First-principles data

MoSnN (P4/nmm) was studied in r2SCAN+rVV10, where its heat of formation equals -0.03 eV per atom. Within HSE06+D3, Cd$_{9}$Sb$_{4}$As$_{2}$ (C2/m) is found to have a net magnetic moment μ of 0.00 μ_B/atom. V$_{2}$LuLaO$_{6}$ (P2$_{1}$) was studied in r2SCAN+U, where its density ρ equals 7.31 g/cc and its energy above the convex hull of competing phases equals 24 meV/atom. Within r²SCAN, rutile VO$_{2}$ (P4$_{2}$/mnm) is found to have a largest transfer integral within the frontier d-band manifold of 0.542 eV, a variation in orbital energy among the frontier d orbitals of 3.06 eV, a frontier d-band width W of 6.07 eV and a dimensionality of the strong-hopping network of 3. Within r²SCAN, Mo$_{4}$B (P4/nbm) is found to have a density ρ of 9.32 g/cc, an energy above the convex hull of competing phases of 295 meV/atom, an E$_{coh}$ per atom of 5.66 eV per atom and a Fermi-level density of states of 0.72 per eV per atom. Within r²SCAN, rutile NbO$_{2}$ is found to have a computed energy gap of 0.00 eV. As measured, NbO2 (I41/a) has a band gap of 0.88 eV. Within r²SCAN, Mo$_{3}$Ta$_{3}$C (P2$_{1}$/m) is found to have a volume of 15.2 Å^3/atom. Within r2SCAN+rVV10, Ni$_{4}$Sb$_{5}$Te$_{9}$ (C2/m) (non-spin-polarized) is found to have a density ρ of 7.27 g/cc, an E$_{coh}$ per atom of 3.24 eV per atom and a Fermi-level density of states of 0.504 per eV per atom. Within r2SCAN+rVV10, IrBiYO$_{5}$ (P$\bar{1}$) is found to have a net magnetic moment μ of 0.00 μ_B/atom. CdScCeH$_{7}$ (C2/m) was studied in r2SCAN+rVV10 (remark: the magnetic order is undecided), where its net magnetic moment μ equals 0.10 μ_B/atom. Within r2SCAN+rVV10, h-BN is found to have a net magnetic moment μ of 0.00 μ_B/atom. MgBe3SiB3P3O18 (P-6c2) was studied in HSE06, where its volume equals 10.0 Å^3/atom. Within HSE06, Al$_{2}$PdBaO$_{5}$ (Cmcm) is found to have a volume of 14.3 Å^3/atom. Within r²SCAN, MgSrOS (Cmcm) is found to have a volume of 18.4 Å^3/atom. Within r²SCAN, Fe2TiAl (Fm-3m) is found to have a heat of formation of -0.26 eV per atom. CoCuO$_{2}$ (P$\bar{1}$) was studied in r2SCAN+U, where its density ρ equals 5.15 g/cc and its energy above the convex hull of competing phases equals 207 meV/atom. VNb$_{2}$O$_{5}$ (Cc) was studied in r2SCAN+U, where its largest atomic magnetic moment equals 1.93 Bohr magnetons, its μ_0M_s equals 0.00 T and its energy of the lowest non-ferromagnetic order relative to the ferromagnetic state equals -62 meV per magnetic atom. Within r²SCAN, Sn$_{4}$Pd$_{3}$Co$_{2}$Ti$_{4}$ (P4$_{2}$/nmc) is found to have a bulk modulus K of 137 GPa. In$_{2}$PtPdRh$_{2}$Sb$_{2}$ (P2/m) was studied in r2SCAN+rVV10, where its heat of formation equals -0.52 eV per atom. K4Pt5I6Cl12 (P-1) (start: HSE06) was studied in G₀W₀@HSE06, where its minimum direct G0W0 band gap (HSE06 starting point) equals 3.04 eV and its smallest vertical gap relative to the band gap E$_{g}$, both from HSE06-based G₀W₀ equals 0.10 eV. Within optB86b-vdW, AlScZnMgSe$_{5}$ (R3m) is found to have a computed energy gap of 0.29 eV. Within scattering in proportion to the density of states in r2SCAN with spin-orbit coupling, Cs2ZnSn (Cmcm) (temperature: 300, doping: 20) is found to have a Seebeck coefficient at 300 K and an electron concentration of 10²⁰ cm⁻³ with a scattering rate proportional to the density of states of -53 uV/K and a S (p = 10²⁰ cm⁻³, T = 300 K, τ⁻¹ ∝ DOS) of 95 uV/K. Within r2SCAN+rVV10, MgNi4S5 (P63/mmc) is found to have a net magnetic moment μ of 0.00 μ_B/atom. Within r²SCAN, InScBa$_{3}$N$_{4}$ (P4/nmm) is found to have a heat of formation of -0.76 eV per atom.